With r²SCAN, we obtain for Sr$_2$TiSnO$_6$ (C2/m) an ε$_s$ of 29.
With PBEsol, we obtain for Cs2TiCl6 (P-3m1) an ε$_s$ of 9.